DFT results

We ran ωB97X-D3(BJ) on gaseous Mo(NtBu)2(OH)⁺ (singlet, cation of: bis(tert-butylimido)(hydroxo)molybdenum) and found that its Mo(center)–N(ligand) distance is 1.697 Å, its Mo–O distance is 1.862 Å, its angle N-Mo-N is 109 °, its smallest N–Mo–O valence angle is 106 ° and its maximum N-Mo-O angle is 108 °.
We ran ωB97X-D3(BJ) on the gas-phase reaction Mo(N(CH3)2)4 + HOSiH2OSiH2OH → Mo(OSiH2OSiH2OH)(N(CH3)2)3 + HN(CH3)2 (second reactant: a molecular model of a pair of neighbouring silanols; surface modeled: silica) and found that its d(Mo-N) for the reacting bond of reactant 1 is 1.93 Å, its MBO of the reacting Mo–N bond in reactant 1 is 0.96, its Hirshfeld charge q_Mo in reactant 1 is 0.64 e, its second reactant's reacting H–O bond length is 0.97 Å and its H-O Mayer BO (reacting bond, reactant 2) is 0.93.